First-principles data

At the vdW-DF3-opt2 level, Sc2GeTe4 (space group C2/m) shows a density of 5.45 g/cm³ and an energy above competing phases of 39 meV/atom. At the DFT (r2SCAN) level, CaCu2 (space group Fd-3m) shows a density of 5.39 g/cm³, an energy above competing phases of 52 meV/atom, a cohesive energy of 3.35 eV/atom and a states at Fermi level of 0.61 per eV per atom.